Calculated properties

Calculations on Mo2InCsO8 (No. 164) (+2.4% uniaxial strain along [11-20], other dimensions held) with HSE06 yield a mean distance to the nearest neighbour of 1.914 Å, a shortest distance from Cs to its first shell of neighbours of 3.358 Å and a longest distance from Cs to its first shell of neighbours of 3.517 Å.
With optB88-vdW, we obtain for LiCsTeBr4Cl2 (No. 5) a mean electron effective mass of 2.28 electron masses.